DFT results

## InPSe3S (P1)
DFT (r2SCAN) results
per-axis u_rms of P at T = 0 K: 4.8 pm
per-axis u_rms of P at T = 300 K: 11.0 pm
per-axis u_rms of S at T = 0 K: 5.8 pm
per-axis u_rms of S at T = 300 K: 13.1 pm
per-axis u_rms of Se at T = 0 K: 4.9 pm
per-axis u_rms of Se at T = 300 K: 13.1 pm